Calculated properties

formula	theory	shortest bond from adsorbate C to surface Cu [Å]	C-H bond length within the adsorbate [Å]	C-O bond length within the adsorbate [Å]	O-H bond length within the adsorbate [Å]
adsorbed CHOH on Cu(111)	rev-vdW-DF2	2.02	1.10	1.35	0.99